| Crystal | Symmetry | Method | Remark | RPA-calculated E$_{form}$ [eV/atom] |
|---|---|---|---|---|
| Heusler MgNi2In | Fm-3m | the RPA on formation and cohesion (on PBEsol's orbitals) | from fcc In | -0.22 |